First-principles data

Calculations on rock salt MnO (110) (7.9 Å thick) with rigid-ion Morse (force field) (remark: not the ground state) yield a surface energy per unit area of 1.74 J m-2. With CHGNet 0.3.0 (machine-learned potential), we obtain for monoclinic Ga$_2$S$_3$ (010) (12.8 Å thick) a surface energy per unit area of 0.23 J m-2.